DFT results

At the r2SCAN+rVV10 level, C12H14I2N2Zn (C2/c) shows a nearest neighbours (N–H) of 1.02 Å, a nearest neighbours (H–C) of 1.08 Å, a nearest neighbours (C–C) of 1.39 Å, a nearest neighbours (N–Zn) of 2.06 Å and a nearest neighbours (Zn–I) of 2.59 Å.
According to r2SCAN+rVV10 shifted to the HSE06 gap, U2H2BrCl3 (P3m1) has a refractive index at 589 nm (across c) of 2.36 and a refractive index at 589 nm (along c) of 2.05.
At the DFT (r2SCAN) level, Na2Cu(NO3)4 (P21/c) shows a magnetisation of 0.048 T.
According to DFT (r2SCAN), Na4B2O5 (C2/c) has an electron density of states mass of 0.53 m_e, an effective density of conduction states at 300 K of 9.8e+18 per cm³, a distance to the next conduction band of 2.49 eV, a hole mass of 15 m_e, a hole density of states mass of 24 m_e and an effective density of valence states at 300 K of 2.9e+21 per cm³.